crystal  case  method  remark  energy of the proposed path's top relative to the gas-phase reactant [eV]
SiHI$_3$(ads) → SiHI$_2$(ads) + I(ads) on the Mo(321) surface  -  r²SCAN+rVV10//rev-vdW-DF2  the same calculation in rev-vdW-DF2 missed its lab check; it probably has a faster way to split; no saddle, as the path falls straight to the products; a reactant or product has no intact minimum; further bonds break past the saddle  -5.69
formation of 2 O* from surface-bound O$_2$ on the (0001) facet of Ru with C$_2$H$_5$ already adsorbed at an areal density of 2.9 nm⁻²  1.02 nm² surface supercell  rev-vdW-DF2  this method missed its lab check on clean surfaces' barriers; the layer rearranges into a higher form than its reference, and a lower one may exist; the search may have missed a lower arrangement of the layer; any barrier to entering the layer is left out; no saddle, as the path falls straight to the products  -2.01